First-principles data

Formula & Symmetry & Case & Method & Calculated E$_{gap}$ [eV] & measured \\
\hline
(11-20) InGaAs$_{2}$ surface & P3m1, #156 & 8.4 Å thick & DFT-HSE06 & 1.75 & bulk Ga0.5In0.5As (alloy, F-43m): band gap 0.75 eV \\